Computed values

1. NaAlSiO₄ (space group Pca2₁, no. 29), vanadium-for-aluminum substitution, Wyckoff 4a (0.22, 0.55, -0.0), at the chemical potential limit that most favors the defect: r²SCAN with HSE06 band edges formation energy with Fermi level in mid gap 0.70 eV